DFT results

Calculations on the CsI (110) surface [Fm-3m, no. 225] (8.3 Å thick) with MACE-MPA-0 (machine-learned potential) yield a surface energy σ of 0.20 J m-2.

Calculations on the (110) surface of Pb2MgSeTe2 [I4mm] (12.6 Å film) with PBEsol (remark: doubtful: it includes the strain energy of another functional's geometry) yield a surface energy σ of 0.26 J m-2.

With WC, we obtain for a neutral arsenic vacancy defect (site 1 of 5) in ordered In0.8Ga0.2As [R3m, no. 160] (30-atom supercell, referenced to the pure elements) (remark: doubtful: it includes the strain energy of another functional's geometry) an E_f of 2.18 eV.

With PBE, we obtain for the Ta2WMo2 (100) surface [C2/m, no. 12] (6.5 Å thick) a work function of 4.03 eV.

With PBEsol, we obtain for a neutral tantalum-on-cobalt antisite (site 2 of 2) in TaWCo6 [P-6m2, no. 187] (24-atom supercell, referenced to the pure elements) an E_f of 1.60 eV.

Calculations on a freestanding sheet of ordered Zr0.5Ti0.5Se2 [P2/m, no. 10] (1 layer thick) with LDA (remark: doubtful: it includes the strain energy of another functional's geometry) yield an E_f of -1.16 eV/atom.

Calculations on TiMo3N4 [P-6m2] with LDA (remark: doubtful: it includes the strain energy of another functional's geometry) yield an E_f of -1.15 eV/atom.

Calculations on the ordered AlP0.6As0.4 (100) surface [Imm2, no. 44] (7.9 Å thick) with HSE06@PBE yield a calculated Eg (direct) of 2.086 eV.

Calculations on the ZrAs2 (001) surface [Pnma, no. 62] (4.5 Å thick) with PBE yield a work function of 4.74 eV.

Calculations on the TiMoN2 (10-10) surface [P-3m1, no. 164] (9.8 Å thick) with PBEsol yield a surface energy σ of 2.22 J m-2.

Calculations on the (11-20) surface of ferroelectric LiNbO3 [R3c] (10.1 Å film) with optB86b-vdW (remark: doubtful: it includes the strain energy of another functional's geometry) yield a surface energy σ of 1.26 J m-2.

Calculations on neutral interstitial hafnium in ordered Hf0.5Zr0.5O2 [P-4m2, no. 115] (24-atom supercell, referenced to the pure elements) with rSCAN (remark: doubtful: it includes the strain energy of another functional's geometry) yield an E_f of 3.95 eV.